{"formula": "non-crystalline InGaZnO₄ formed by cooling at 3 kelvin per picosecond", "case": "In atom (neighbours O at 2.10, 2.11, 2.17, 2.17 and 2.35 Å; H at 2.17 Å; nearest metal Zn at 3.08 Å; 2.17 Å from the defect) at an O vacancy holding one H (charge 0; as H on metal; the missing O was bonded to 2 In, 1 Ga and 1 Zn; nearest metals Zn at 1.9 Å, Ga at 1.9 Å, In at 2.0 Å, In at 2.4 Å and Zn at 3.2 Å)", "xc": "HSE06 on r²SCAN geometries", "remark": "a learned potential made the glass; it may ionize in a larger cell; this form is never the stable one in HSE06", "l = 0 component of the spin population in the atom's PAW augmentation sphere [electrons]": 0.003, "p-projected spin density integrated over the atomic PAW sphere [electrons]": 0.005, "d-orbital spin population in the atom's PAW sphere [electrons]": 0.004}